When monoclinic La₆P₂S₃Sb (C2/m) is calculated with r2SCAN+rVV10, the 5d-projected local density of states at the Fermi level per eV per lanthanum atom is 0.54, the 4f-projected local density of states at the Fermi level per eV per lanthanum atom is 0.095, the 5s-projected local density of states at the Fermi level per eV per antimony atom is 0.001, the 5p-projected local density of states at the Fermi level per eV per antimony atom is 0.11, the 3p-projected local density of states at the Fermi level per eV per phosphorus atom is 0.061 and the 3p-projected local density of states at the Fermi level per eV per sulfur atom is 0.051.